| Formula | Space group | Theory | Result | experiment |
|---|---|---|---|---|
| Cu₂PO₄ | I-42m, no. 121 | r2SCAN meta-GGA | largest atomic moment 0.39 μB; magnetisation 0.14 T; size of the spin polarisation at Fermi level 100 %; lead of parallel spins over the best other order 7 meV per magnetic atom | - |
| MnB | Pnma, no. 62 | DFT (PBE) | largest atomic moment 1.81 μB; magnetisation 1.25 T; size of the spin polarisation at Fermi level 18 %; lead of parallel spins over the best other order 47 meV per magnetic atom | MnB (FeB type, Pnma): saturation moment per atom 0.915 μB |
| Mg₂MnTiO₆ | R3, no. 146 | DFT (PBE) | largest atomic moment 2.39 μB; magnetisation 0.34 T; lead of parallel spins over the best other order 0.0 meV per magnetic atom | - |
| LiCuMgF6 | P-31c | r2SCAN meta-GGA | largest atomic moment 1.25 μB; magnetisation 0.00 T; lead of parallel spins over the best other order -6 meV per magnetic atom | - |